First-principles data

Cl on O's site in amorphous InGaZnO4 (cooled at 3 K/ps) (mean over sites) was studied in HISS (remark: a learned potential made the glass; not checked against measurements; a lower hop is often missed; one hop doesn't show how mobile it is; the sites that gave a value needn't be typical), where its lowest single-hop migration barrier of Cl, charge +1 equals 2.29 eV.

Within HSE06 ΔSCF on r2SCAN+rVV10 geometries, a surface Si atom (bonded to 3 Si, and to Si of the adsorbate; 1.9 Å below the adsorbate-free surface's top heavy atom) beside reacted SiF2 (turned into ClF2Si (with Cl from the slab, on Si)) on Si(100)-(2×1):Cl with Cl–Si–Si–Cl dimers (coverage 0.85 per nm²) (remark: its lab check passed, but had no case like this; other products may be lower) is found to have a Si 2p3/2 core-level binding energy (CLBE, from the surface's pre-adsorption vacuum level, aligned to one measured peak) of 105.20 eV and a Si 2p3/2 chemical shift referenced to the substrate's own Si 2p3/2 line of 0.13 eV.

a single Cl atom adsorbed on Ta(100) was studied in transition-state theory on r2SCAN+rVV10 (remark: this method missed its lab check on barriers), where its jump rate per path along the easiest diffusion direction at 25 °C equals 9.6e+08 s⁻¹, its jump rate per path along the easiest diffusion direction at 100 °C equals 5.4e+09 s⁻¹, its jump rate per path along the easiest diffusion direction at 250 °C equals 3.9e+10 s⁻¹ and its jump rate per path along the easiest diffusion direction at 400 °C equals 1.2e+11 s⁻¹.

aq. H2O2 oxidation of Ga(OH)2(H2O)-PH2 (Ga-P bond, GaP cluster model) (1 further explicit water, etchant at 1 mol/L, multistep oxidation) was studied in LC-ωPBE-D3(BJ)/SMD//B3LYP-D4 (remark: this method missed its lab check; includes the metal's uptake of water; the metal may hold too few waters), where its G_rel of the reactant complex (RC) at 25 °C, with the infinitely separated reactants set to zero equals 5.8 kJ/mol, its free energy of the Ga–O bond-forming transition state TS1 relative to the isolated reactants at 25 °C equals 36.8 kJ/mol, its ΔG(INT1) at 25 °C relative to separated reactants (scissile bond intact, incoming non-water ligand coordinated to the metal) equals 23.1 kJ/mol, its Gibbs free energy change from the isolated reactants to the second transition state (involving 3 H transfers) at 25 °C equals 66.2 kJ/mol, its ΔG(separated reactants → Int2) at 25 °C, with the bond still intact and a new ligand other than water on the metal equals 23.7 kJ/mol and its G_rel(TS3) referenced to separated reactants, P-O bond making, Ga-P and O-O bond breaking plus H transfer, 25 °C equals 120.5 kJ/mol.

V_Ga close to the interface of Al2O3 on the Ga-terminated (001) face of GaAs (0.1 Å into the GaAs from interface 1, the upper cation-terminated (001) face of GaAs against Al2O3, at a site bonded to 2 As + 3 O) was studied in HSE06 (remark: one site in one model; a metastable level; includes a wider rearrangement of the stack; not converged with the cell's size; this method missed its lab check; includes rebonding), where its optical (vertical) defect level for charge 0 → -1, referenced to the valence band edge of GaAs equals 0.82 eV, its lattice relaxation energy following the vertical 0 → -1 transition equals 0.81 eV and its ΔQ (0/-1) equals 31.2 amu^½ Å.

HfO2 (polar orthorhombic, No. 29) doped with La and Ta on 6.25% and 6.25% of the cation sites respectively (clamped to the polar phase's (001) plane at +2% biaxial strain, in its own lowest orientation, one quasi-random Hf28La2Ta2O64 cell) was studied in r2SCAN+rVV10 (remark: not checked against measurements), where its shortest pseudocubic lattice parameter equals 4.998 Å, its middle pseudocubic lattice parameter equals 5.159 Å and its longest pseudocubic lattice parameter equals 5.360 Å.

Within RPBE//r2SCAN+rVV10, HCl-modified α-MoO3(010) (7.0 molecules/nm² adsorbed on the bare surface) (1.29 nm² cell) (remark: a rebuilt layer, which a real surface needn't reach; the slab may be too thin) is found to have a vacuum level offset between the modified and unmodified surfaces (modified minus unmodified), referenced to the bulk-like region of the slab of -0.62 eV.

I trapped at a vacancy of Ta in TaN in P-62m (the lowest of the inequivalent Ta sites, I next to 3 N and 1 Ta) was studied in RPBE on rescaled r2SCAN geometries (remark: not checked against measurements; the small cell strains the interstitial, raising its energy; includes the vacancy's move to another kind of site), where its Eb of interstitial I to the vacancy (no ZPE, Eb > 0 for attraction) equals 6.88 eV and its zero-point-corrected vacancy binding energy E_bind of interstitial I (ZPE from r2SCAN, positive when binding is favorable) equals 6.90 eV.

An Ir atom occupying an Al lattice site in alpha-Al2O3 in R-3c (charge -2, spin 1, about C3 symmetry, nucleus: O with 4 Al at 1.80 to 2.08 Å, 4.25 Å from the atom with the most spin, mean of 3 alike) was studied in PBEsol on HSE06 geometries (remark: this charge is never the stable one), where its isotropic part of the ¹⁷O hyperfine tensor equals -3.05 MHz, its axial component of the ¹⁷O hyperfine tensor, (A∥ − A_iso)/2 equals -0.34 MHz, its electric quadrupole interaction constant eQV_zz/h of O-17 equals -2.09 MHz and its net spin within the atom's Voronoi cell equals 0.004 electrons.

an extra W atom in amorphous SiO2 of ordinary density, built by bond switching (charge +1, Fermi level at mid-gap, mean over cells' lowest sites) was studied in r2SCAN+rVV10 on r2SCAN geometries (remark: not checked against measurements; the glass is a bond-switching model), where its solution energy referenced to bulk W equals 5.78 eV and its formation energy with μ_W set to the energy of an isolated W atom equals -2.58 eV.

the reaction MoOCl4* → MoCl4* + O* on Mo(321) precovered with 5.4 Si per nm² (1.11 nm² cell) was studied in rev-vdW-DF2 (remark: this method missed its lab check on clean surfaces' barriers; the barrier may be too high, as the path starts above the reactants' lowest state; the clean surface's value is doubtful; further bonds break past the saddle), where its transition-state energy relative to that on the clean surface, both referenced to the gas phase equals 2.69 eV.

the SiF3-NHSi(CH3)3 cluster (model for SiCN) at the second transition state of aqueous Si-N bond cleavage by acid hydrolysis with H3O⁺ (3 further explicit waters, etchant at 1 mol/L, associative path; at this point: H transfer) was studied in ωB97M-V/SMD//B3LYP-D4, where its Wiberg bond order (WBO) of the silicon–nitrogen bond to the leaving group equals 0.69, its IAO charge on the central Si atom equals 2.01 e and its IAO charge on the leaving N equals -1.08 e.

Within r2SCAN+rVV10, charge-compensated Ga/Sc co-doped polar orthorhombic Hf0.5Zr0.5O2 (Pca2_1) with Ga on 3.12% and Sc on 3.12% of cation sites and vacancies on 1.56% of O sites (stress-free, one quasi-random Hf15Zr15GaScO63 cell) is found to have an average Born effective charge of Ga of 3.42 e, an average Born effective charge of Hf of 5.22 e, an average Born effective charge of Zr of 5.30 e, an average Born effective charge of Sc of 4.00 e and an average Born effective charge of O of -2.62 e.

A Ga atom (neighbours O at 1.79, 1.86, 1.87 and 1.89 Å; nearest metal Ga at 2.91 Å) in amorphous phase of In-Ga-Zn-O with 4:1:1 cation stoichiometry (defect-free, quenched sample 6) was studied in HSE06 ΔSCF on r2SCAN geometries (remark: not checked against measurements; a learned potential made the glass), where its Ga 2p chemical shift in binding energy, referenced to the average of all Ga sites in the defect-free film equals 0.17 eV.

The etch step (*O)2Si(OH)2 + HF(g) + NH3(g) → (*O)SiF(OH)2 + *OH + NH3(g) (HF breaking the Si-O back bond, with NH3 as the proton's relay) on OH-covered amorphous SiO2 (4.1 nm⁻²) (at a site where one Si atom starts bonded to O at 1.60, O at 1.63, O at 1.64, O at 1.64 Å, 1.45 nm² cell) was studied in ωB97M-V//r2SCAN+rVV10 (remark: not checked against measurements; a better way to the gas may need less; one patch of a glass that a learned potential made; one site of one small amorphous model; the surface is metastable, as it has a lower form), where its energy of the desorbed gaseous product relative to its adsorbed state equals 0.67 eV.

Within LDA, sphalerite-type AlN with Mg and Sn occupying 16.7% and 16.7% of the cation sublattice, respectively (stress-free, one quasi-random Al32Mg8Sn8N48 cell) (remark: not checked against measurements) is found to have a unit-cell edge length a of 4.481 Å.